First-principles data

Calculations on Be in an interstitial position (Beᵢ) in rhombohedral Hf₇Ca₂O₁₆ (R3̄) with r2SCAN meta-GGA yield a binding energy of a single interstitial Be atom of -1.95 eV, a volume occupied by a single inserted Be atom of 3.7 Å³ and a net cell magnetic moment change ΔM for one added Be atom of 0.00 Bohr magnetons.
Calculations on tetragonal ordered MgTe₀.₈S₀.₂ (I4̄m2) with r2SCAN+rVV10 yield a D_calc of 3.58 g/cc, a ΔE vs. competing phases of 38 meV per atom and a cohesive energy of the solid of 3.33 eV/atom.
Calculations on tetragonal GaZnCuSe₃ (I4̄2d) with r2SCAN+rVV10 yield an elastic shear modulus of 31 GPa and a Young's modulus of 82 GPa.
Calculations on the (1 0 1) surface plane of monoclinic In₃BiS₆ (P2₁/m) with r2SCAN+rVV10 yield a surface energy of 0.44 J/m².